{"compound": "clean InP(110)", "system": "surface In atom (bonded to 3 P, and to Cl of the adsorbate; 0.3 Å below the adsorbate-free surface's top heavy atom) beside reacted HCl (split into Cl (on In) and H (on P)), coverage = 0.68/nm2", "method": "HSE06 ΔSCF on r²SCAN+rVV10 geometries", "remark": "its lab check passed, but had no case like this; other products may be lower", "XPS chemical shift of In 3d5/2 from the substrate component [eV]": -0.33}
{"compound": "pristine surface of amorphous InGaZnO4", "system": "surface In atom (bonded to 4 O, and to Cl of the adsorbate; 1.2 Å below the adsorbate-free surface's top heavy atom) beside intact adsorbed TiCl4, coverage = 0.86/nm2", "method": "PBEsol ΔSCF on r²SCAN+rVV10 geometries", "remark": "its lab check passed, but had no case like this; one small patch, and a learned potential made the glass", "XPS chemical shift of In 3d5/2 from the substrate component [eV]": 0.34}
{"compound": "adsorbate-free Co(0001)", "system": "In atom (in CH3In; bonded to C, and to 3 Co of the surface) of reacted InMe3 (split into CH3In (on Co) and 2 × CH3 (on Co)), coverage = 1.19/nm2", "method": "r²SCAN ΔSCF on r²SCAN+rVV10 geometries", "remark": "not checked against measurements; other products may be lower", "core-level In 3d5/2 binding-energy shift (relative to In bonded to 3 C in gaseous InMe3, after adding the adsorbate-free surface's work function) [eV]": -1.50, "initial-state part of the In 3d5/2 shift (relative to In bonded to 3 C in gaseous InMe3, after adding the adsorbate-free surface's work function) [eV]": 1.72, "final-state (screening) part of the In 3d5/2 shift (relative to In bonded to 3 C in gaseous InMe3, after adding the adsorbate-free surface's work function) [eV]": -3.22}
{"compound": "bare Ru(0001)", "system": "In atom (in CH3In; bonded to C, and to 3 Ru of the surface) of reacted InMe3 (split into CH3In (on Ru) and 2 × CH3 (on Ru)), coverage 0.99 per nm²", "method": "r²SCAN ΔSCF on r²SCAN+rVV10 geometries", "remark": "not checked against measurements; other products may be lower", "core-level In 3d5/2 binding-energy shift (relative to In bonded to 3 C in gaseous InMe3, after adding the adsorbate-free surface's work function) [eV]": -1.77, "initial-state part of the In 3d5/2 shift (relative to In bonded to 3 C in gaseous InMe3, after adding the adsorbate-free surface's work function) [eV]": 1.43, "final-state (screening) part of the In 3d5/2 shift (relative to In bonded to 3 C in gaseous InMe3, after adding the adsorbate-free surface's work function) [eV]": -3.20}